formula, symmetry, case, experiment, method, remark, result
K3RbZnP2, R3m, -, -, r2SCAN, -, density 2.217 g/cm³; ⟨d_NN⟩ 2.865 Å; cell parameter a 5.674 Å; c-axis lattice parameter 26.60 Å; average of the 2 shortest interatomic distances from the Zn site 2.194 Å
hexagonal MnS2 (manganese disulfide), "P63mc, no. 186", -, "MnS2 (hauserite, Pa-3): formation enthalpy = -223.8 kJ/mol (298.15 K)", rev-vdW-DF2, -, ΔH_f -0.69 eV/atom
hexagonal Pd2BiTe, "P-6m2, no. 187", "+2.4% uniaxial strain along [1-100], other dimensions held", -, HSE06, -, density of electronic states g(E) within roughly 0.2 eV on either side of the Fermi level 0.389 states/eV per atom; Fermi velocity averaged over the Fermi surface 6.461 10⁵ m/s; E(ε) − E(0) 4.946 meV/atom; applied uniaxial stress (σ > 0 for tension) 3.040 GPa
ZnCdSe4, P21/c, +6.75% shear strain between [001] and [010], -, CAM-B3LYP, -, calculated band gap 4.24 eV
tetragonal MnFeHfSn2, "I-4m2, no. 119", -, -, r2SCAN, -, bulk modulus K 102 GPa
triclinic CaGe2O5, -, -, -, MGGAC, -, absorption edge at α = 10 μm⁻¹ 5.546 eV; optical reflectance for 589 nm light 8.686 %; real refractive index (589 nm) 1.836; extinction coefficient κ (λ = 589 nm) 0.000; real refractive index (193 nm) 2.129; extinction coefficient κ (λ = 193 nm) 0.268
monoclinic In8P3Sb5, "Cm, no. 8", Cm order with 29% unlike pairs, -, r2SCAN, -, energy difference ΔE with respect to the Cm arrangement having 54% dissimilar-atom pairs 8.467 meV/atom
rhombohedral Ga2B2P3Sb, "R3m, no. 160", +4.5% biaxial strain in the (0001) plane, -, HSE06, -, cell parameter a 3.822 Å; c-axis lattice parameter 35.72 Å; density 4.144 g/cm³; ⟨d_NN⟩ 2.148 Å; shortest Ga–X distance (X in the first shell) 2.352 Å; largest Ga–ligand distance in the first coordination shell 2.357 Å
monoclinic ZrSn2PtSe8, "P2/m, no. 10", at 1 GPa, -, HSE06+D3, -, calculated E_g^dir 0.942 eV
Y2ScInN4, Fmmm, -, -, PBEsol, -, mean atomic volume 13.1 Å³ per atom
monoclinic Y4PSe2S, "P2/m, no. 10", -, -, MACE-MPA-0 (machine-learned potential), -, bulk modulus K 76 GPa
Eu2NiCuAs2, P-6m2, -, -, PBEsol+SOC, -, total magnetic moment per atom 2.22 μB per atom
tetragonal CaPdSn6, "P4/mmm, no. 123", -, -, HSE06, -, density of electronic states g(E) within roughly 0.2 eV on either side of the Fermi level 0.437 states/eV per atom
monoclinic C2HgN2Se2, "P21/c, no. 14", "-3% uniaxial strain along [010], other dimensions held", -, HSE06+D3, -, calculated band gap 3.18 eV
cinnabar-type mercury selenide, -, at 2 GPa, -, r2SCAN+D3(BJ), -, lowest q = 0 optical phonon frequency ν_opt (minus sign if imaginary) 32.80 cm^-1
CdMg3S4, I-42m, -, -, PBEsol, -, mean atomic volume 23.0 Å³ per atom
Ba4Ir2AuZn, P-6m2, -, -, PBEsol, -, calculated band gap 0.00 eV
CsCl-type RhMn, -, -, -, PBEsol, -, elastic Debye temperature θ_D 436.5 K
tetragonal MgSn5O6, "P4mm, no. 99", at 1.5 GPa, -, rev-vdW-DF2, -, cell parameter a 3.851 Å; c-axis lattice parameter 13.71 Å; density 5.832 g/cm³; ⟨d_NN⟩ 2.171 Å; shortest Sn–X distance (X in the first shell) 2.222 Å; largest Sn–ligand distance in the first coordination shell 2.260 Å
Cs2Rb2HgSb2, R-3m, +1% biaxial strain in the (0001) plane, -, PBEsol, -, hole effective mass (harmonic mean over directions) 1.101 mₑ; E(ε) − E(0) 0.670 meV/atom; ⟨σ_∥⟩ (tension positive) 0.217 GPa
HMgOF, Pmn21, -, -, r2SCAN, -, ΔH_f -2.64 eV/atom
BaSr2Zn3O6, C2, -, -, MACE-MPA-0 (machine-learned potential), without LO-TO splitting, highest-frequency Γ mode without LO–TO splitting 560 cm^-1
rhombohedral GeCl3, "R-3, no. 148", -, -, mTASK, -, calculated E_g^dir 5.059 eV
hexagonal Sr2PdLiAs2, "P-6m2, no. 187", -1% uniaxial strain along [010], -, r2SCAN, -, density of electronic states g(E) within roughly 0.2 eV on either side of the Fermi level 0.440 states/eV per atom; E(ε) − E(0) 0.861 meV/atom; applied uniaxial stress (σ > 0 for tension) -1.076 GPa